DFT results

formula  space group  functional  shortest distance from Mn to its first shell of neighbours [Å]  longest distance from Mn to its first shell of neighbours [Å]
Sc2Mn2Ga2C  No. 12  GGA-PBEsol  1.827  1.827
Li7Mn5O12  No. 10  GGA-PBEsol  1.879  1.968
Mn3Pt5  P2/m  GGA-PBEsol  2.641  2.769